We ran GGA-PBEsol on rhombohedral InGaZnO4 in R3m (-1% uniaxial strain along [0001]) and found that its frequency of the lowest Γ-point optical mode (negative values denote imaginary frequencies) is 87.04 cm⁻¹, its Tr(κ_L)/3 at 300 K is 20.23 W/m-K, its lattice contribution to the thermal conductivity normal to the c axis at 300 K is 22.20 W/m-K and its average κ_L at 300 K (isotopically pure) is 20.62 W/m-K.
We ran GGA-PBEsol on trigonal MgHgZnSe3 in P3m1 (-3% biaxial strain in the (11-20) plane, other dimensions held) and found that its frequency of the lowest Γ-point optical mode (negative values denote imaginary frequencies) is 19.39 cm⁻¹.
When antifluorite Mg2C (+3% biaxial strain in the (001) plane) is calculated with vdW-DF3-opt1, the frequency of the lowest Γ-point optical mode (negative values denote imaginary frequencies) is 335.7 cm⁻¹.
We ran r²SCAN on Hf3SnO8 in I-42m and found that its frequency of the lowest Γ-point optical mode (negative values denote imaginary frequencies) is 42.20 cm⁻¹, its average high-frequency dielectric constant is 4.671, its long-wavelength refractive index n_∞ averaged over polarisation directions is 2.161 and its extraordinary minus ordinary refractive index is -0.095.